Simulation summary

H$_{3}$O⁺-assisted In–As bond oxidation by H$_{2}$O$_{2}$ in aqueous solution for the In(OH)$_{2}$(H$_{2}$O)-AsH$_{2}$ cluster model of InAs, 3 further explicit waters, etchant at 1 mol/L, its parts already together, an alternative to the lowest path found, multistep oxidation
functional: r2SCAN-D4/SMD//B3LYP-D4
remark: this method missed its lab check; the vibrations don't confirm a saddle; the metal has fewer neighbors than in many solids, so may react far more easily than its film; the metal may hold too few waters; ωB97M-V's barriers on metals are below measured ones
ΔG‡ at 25 °C (maximum rise in G from the reactants or any prior minimum): 78.6 kJ mol⁻¹

aqueous-phase acidic hydrolysis of the silicon–nitrogen bond by H$_{3}$O⁺ in silicon nitride modeled as the Si(NH$_{2}$)$_{2}$(OH)-NHSiH$_{3}$ cluster, 3 further explicit waters, etchant at 1 mol/L, an alternative to the lowest path found, associative path
functional: ωB97M-V/C-PCM//B3LYP-D4
remark: this method missed its lab check; ωB97M-V's Si-N barriers are far below those from measured etch rates
ΔG‡ at 25 °C (maximum rise in G from the reactants or any prior minimum): 91.5 kJ mol⁻¹

oxidation of the Si–Ge bond in the SiGe cluster model Si(SiH$_{3}$)$_{2}$(OH)-GeH$_{3}$ by HO$_{2}$⁻ in water, 3 further explicit waters, etchant at 1 mol/L, multistep oxidation
functional: LC-ωPBE-D3(BJ)/SMD//B3LYP-D4
remark: this method missed its lab check; ωB97M-V's barriers for Ge and SiGe are far above those from measured etch rates
ΔG‡ at 25 °C (maximum rise in G from the reactants or any prior minimum): 44.6 kJ mol⁻¹
common logarithm of the transition-state theory (TST) rate per bond per second in 1 molar etchant at 25 °C: 5.0

the aqueous cleavage of the Si-O bond of Si(CH3)(OH)2-OSiH3 (a cluster model of a low-k organosilicate) by HF with acetic acid, 3 further explicit waters, etchant at 1 mol/L, its parts already together, associative path
functional: r2SCAN-D4/SMD//B3LYP-D4
remark: this method missed its lab check
ΔG‡ at 25 °C (maximum rise in G from the reactants or any prior minimum): 50.1 kJ mol⁻¹
log10 of the per-bond transition state theory rate in s⁻¹ at 25 °C with 1 M preformed etchant complex: 4.0

aqueous oxidation of the Si-Si bond of SiH2(OH)-SiH2PH2 (a cluster model of phosphorus-doped silicon) by H2O2, 3 further explicit waters, etchant at 1 mol/L, an alternative to the lowest path found, multistep oxidation
functional: DLPNO-CCSD(T)/CBS//B3LYP-D4 plus ωB97M-V/SMD solvation
remark: this method missed its lab check
ΔG‡ at 25 °C (maximum rise in G from the reactants or any prior minimum): 106.4 kJ mol⁻¹

aqueous cleavage of the Sn-O bond of Sn(OH)3-OGa(OH)2(H2O) (a cluster model of an oxide of In, Ga, Zn or Sn, such as IGZO or ITO) by H2O2 (keeping its O-O bond), 3 further explicit waters, etchant at 1 mol/L, an alternative to the lowest path found, a path on which the metal first binds the new group
functional: PBE0-D3(BJ)/SMD//B3LYP-D4
remark: this method missed its lab check; the metal has fewer neighbors than in many solids, so may react far more easily than its film; the metal may hold too few waters; ωB97M-V's barriers on metals are below measured ones; forms with a further bridge, which can be much lower, were left out
ΔG‡ at 25 °C (maximum rise in G from the reactants or any prior minimum): 44.2 kJ mol⁻¹

the aqueous cleavage of the Si-N bond of Si(OH)3-NH2 (a cluster model of silicon nitride) by H3PO4, 4 further explicit waters, etchant at 1 mol/L, associative path
functional: ωB97M-V/C-PCM//B3LYP-D4
remark: this method missed its lab check; ωB97M-V's Si-N barriers are far below those from measured etch rates
ΔG‡ at 25 °C (maximum rise in G from the reactants or any prior minimum): 12.5 kJ mol⁻¹
common logarithm of the transition-state theory (TST) rate per bond per second in 1 molar etchant at 25 °C: 10.6

HF$_{2}$⁻-mediated Si–Ge bond scission in the SiGe model cluster SiH(GeH$_{3}$)(OH)-GeH$_{3}$ in water, 3 further explicit waters, etchant at 1 mol/L, an alternative to the lowest path found, associative path
functional: LC-ωPBE-D3(BJ)/SMD//B3LYP-D4
remark: this method missed its lab check; ωB97M-V's barriers for Ge and SiGe are far above those from measured etch rates
ΔG‡ at 25 °C (maximum rise in G from the reactants or any prior minimum): 88.1 kJ mol⁻¹

aqueous cleavage of the In-O bond of In(OH)2(H2O)-OSi(OH)3 (a cluster model of a silicate of In) by acid hydrolysis with H3O⁺, 3 further explicit waters, etchant at 1 mol/L, hydrolysis
functional: r2SCAN-D4/SMD//B3LYP-D4
remark: this method missed its lab check; the metal has fewer neighbors than in many solids, so may react far more easily than its film; the metal may hold too few waters; ωB97M-V's barriers on metals are below measured ones; forms with a further bridge, which can be much lower, were left out
ΔG‡ at 25 °C (maximum rise in G from the reactants or any prior minimum): 39.7 kJ mol⁻¹
common logarithm of the transition-state theory (TST) rate per bond per second in 1 molar etchant at 25 °C: 5.8

aqueous silicon oxynitride etch step in which water breaks the Si-O bond of the model cluster Si(NH$_{2}$)$_{3}$-OSiH$_{3}$ with the help of H$_{3}$PO$_{4}$, 3 further explicit waters, etchant at 1 mol/L, associative path
functional: LC-ωPBE-D3(BJ)/SMD//B3LYP-D4
remark: this method missed its lab check; probably overstates the barrier, as another protonated group would leave first
Gibbs free energy barrier at 25 °C (largest rise from the reactants or any preceding minimum, including off-path minima): 102.1 kJ mol⁻¹
common logarithm of the transition-state theory (TST) rate per bond per second in 1 molar etchant at 25 °C: -5.1

Si–O bond cleavage in Si(OSiH$_{3}$)$_{3}$-OH (a cluster model of SiO$_{2}$) by H$_{2}$SO$_{4}$ in aqueous solution, 3 further explicit waters, etchant at 1 mol/L, its parts already together, associative path
functional: LC-ωPBE-D3(BJ)/SMD//B3LYP-D4
remark: this method missed its lab check
ΔG‡ at 25 °C (maximum rise in G from the reactants or any prior minimum): 74.4 kJ mol⁻¹
log10 of the per-bond transition state theory rate in s⁻¹ at 25 °C with 1 M preformed etchant complex: -0.2

Si-O hydrolysis aided by F⁻ (aqueous, SiO$_{2}$ modeled as the cluster Si(OSiH$_{3}$)(OH)$_{2}$-OSiH$_{3}$), 3 further explicit waters, etchant at 1 mol/L, associative path
functional: LC-ωPBE-D3(BJ)/SMD//B3LYP-D4
remark: this method missed its lab check
ΔG‡ at 25 °C (maximum rise in G from the reactants or any prior minimum): 76.5 kJ mol⁻¹
common logarithm of the transition-state theory (TST) rate per bond per second in 1 molar etchant at 25 °C: -0.6

aqueous-phase H$_{2}$O$_{2}$ oxidation of the Si-Si bond in a SiH(GeH$_{3}$)$_{2}$-SiH$_{3}$ cluster representing SiGe, 3 further explicit waters, etchant at 1 mol/L, one-step oxidation
functional: ωB97M-V/SMD//B3LYP-D4
remark: this method missed its lab check
ΔG‡ at 25 °C (maximum rise in G from the reactants or any prior minimum): 133.8 kJ mol⁻¹
common logarithm of the transition-state theory (TST) rate per bond per second in 1 molar etchant at 25 °C: -10.7
log_10 of the second-order transition-state theory rate constant per bond in M⁻¹ s⁻¹ (25 °C, dilute limit): -10.7

Ge–Si bond oxidation by peracetic acid in water (Ge(SiH$_{3}$)F$_{2}$–SiH$_{3}$ cluster model of SiGe), 3 further explicit waters, etchant at 1 mol/L, multistep oxidation
functional: PBE0-D3(BJ)/SMD//B3LYP-D4
remark: this method missed its lab check; ωB97M-V's barriers for Ge and SiGe are far above those from measured etch rates
ΔG‡ at 25 °C (maximum rise in G from the reactants or any prior minimum): 66.7 kJ mol⁻¹
common logarithm of the transition-state theory (TST) rate per bond per second in 1 molar etchant at 25 °C: 1.1

aqueous cleavage of the Si-O bond of Si(OH)2-O in the ring Si(OH)2O(Si(OH)2O) (a cluster model of strained SiO2) by F⁻, 3 further explicit waters, etchant at 1 mol/L, associative path
functional: DLPNO-CCSD(T)/CBS//B3LYP-D4 plus ωB97M-V/SMD solvation
remark: this method missed its lab check
ΔG‡ at 25 °C (maximum rise in G from the reactants or any prior minimum): 26.6 kJ mol⁻¹
common logarithm of the transition-state theory (TST) rate per bond per second in 1 molar etchant at 25 °C: 8.1

oxidation of the Ge–H bond in GeF$_{3}$-H by HO$_{2}$⁻ in water, 3 further explicit waters, etchant at 1 mol/L, an alternative to the lowest path found, multistep oxidation
functional: DLPNO-CCSD(T)/CBS//B3LYP-D4 plus ωB97M-V/SMD solvation
remark: this method missed its lab check; rough, as a constrained structure stands in for a saddle; ωB97M-V's barriers for Ge and SiGe are far above those from measured etch rates
ΔG‡ at 25 °C (maximum rise in G from the reactants or any prior minimum): 131.8 kJ mol⁻¹

the aqueous cleavage of the Si-Cl bond of Si(OH)3-Cl by HF, 3 further explicit waters, etchant at 1 mol/L, direct path with no adduct
functional: ωB97M-V/SMD//B3LYP-D4
remark: this method missed its lab check
ΔG‡ at 25 °C (maximum rise in G from the reactants or any prior minimum): 46.1 kJ mol⁻¹
common logarithm of the transition-state theory (TST) rate per bond per second in 1 molar etchant at 25 °C: 4.7
log_10 of the second-order transition-state theory rate constant per bond in M⁻¹ s⁻¹ (25 °C, dilute limit): 4.7

the aqueous cleavage of the Si-H bond of Si(OH)2F-H by F⁻, 3 further explicit waters, etchant at 1 mol/L, an alternative to the lowest path found, associative path
functional: ωB97M-V/C-PCM//B3LYP-D4
remark: this method missed its lab check
ΔG‡ at 25 °C (maximum rise in G from the reactants or any prior minimum): 85.0 kJ mol⁻¹

the aqueous cleavage of the Ge-Si bond of Ge(SiH3)2F-SiH3 (a cluster model of SiGe) by HF2⁻, 3 further explicit waters, etchant at 1 mol/L, direct path with no adduct
functional: ωB97M-V/SMD//B3LYP-D4
remark: this method missed its lab check; ωB97M-V's barriers for Ge and SiGe are far above those from measured etch rates
ΔG‡ at 25 °C (maximum rise in G from the reactants or any prior minimum): 143.3 kJ mol⁻¹
common logarithm of the transition-state theory (TST) rate per bond per second in 1 molar etchant at 25 °C: -12.3
log_10 of the second-order transition-state theory rate constant per bond in M⁻¹ s⁻¹ (25 °C, dilute limit): -12.3

hydrolysis of the B–F bond in [B(OH)F$_{2}$–F]⁻ by H2O in aqueous solution, 3 further explicit waters, in pure water, dissociative path
functional: LC-ωPBE-D3(BJ)/SMD//B3LYP-D4
remark: this method missed its lab check; rough, as its top isn't a saddle
ΔG‡ at 25 °C (maximum rise in G from the reactants or any prior minimum): 95.2 kJ mol⁻¹
decadic logarithm of the Eyring–Polanyi rate per bond in s⁻¹ at 25 °C in neat water: -3.9

aqueous cleavage of the Si-H bond of Si(OSiH3)(SiH3)2-H (a cluster model of silicon's native oxide) by F⁻, 3 further explicit waters, etchant at 1 mol/L, associative path
functional: LC-ωPBE-D3(BJ)/SMD//B3LYP-D4
remark: this method missed its lab check
ΔG‡ at 25 °C (maximum rise in G from the reactants or any prior minimum): 93.5 kJ mol⁻¹
common logarithm of the transition-state theory (TST) rate per bond per second in 1 molar etchant at 25 °C: -3.6

HF$_{2}$⁻-mediated Sc–O bond scission in the Sc$_{2}$O$_{3}$ model cluster Sc(OH)$_{2}$(H$_{2}$O)-OSc(OH)$_{2}$(H$_{2}$O) in water, 3 further explicit waters, etchant at 1 mol/L, a path on which the metal first binds the new group
functional: ωB97M-V/C-PCM//B3LYP-D4
remark: this method missed its lab check; the metal has fewer neighbors than in many solids, so may react far more easily than its film; the metal may hold too few waters; ωB97M-V's barriers on metals are below measured ones; forms with a further bridge, which can be much lower, were left out
ΔG‡ at 25 °C (maximum rise in G from the reactants or any prior minimum): 66.2 kJ mol⁻¹
common logarithm of the transition-state theory (TST) rate per bond per second in 1 molar etchant at 25 °C: 1.2

breaking of the silicon-silicon bond in Si(OH)$_{3}$-SiH$_{3}$ (a molecular model of silicon) by NH$_{3}$ under aqueous conditions, 3 further explicit waters, etchant at 1 mol/L, an alternative to the lowest path found, associative path
functional: ωB97M-V/C-PCM//B3LYP-D4
remark: this method missed its lab check
ΔG‡ at 25 °C (maximum rise in G from the reactants or any prior minimum): 97.5 kJ mol⁻¹

the aqueous cleavage of the Si-Ge bond of Si(OSiH3)3-GeH3 (a cluster model of SiGe under its native oxide) by HF, 3 further explicit waters, etchant at 1 mol/L, associative path
functional: PBE0-D3(BJ)/SMD//B3LYP-D4
remark: this method missed its lab check; ωB97M-V's barriers for Ge and SiGe are far above those from measured etch rates
ΔG‡ at 25 °C (maximum rise in G from the reactants or any prior minimum): 83.2 kJ mol⁻¹
common logarithm of the transition-state theory (TST) rate per bond per second in 1 molar etchant at 25 °C: -1.8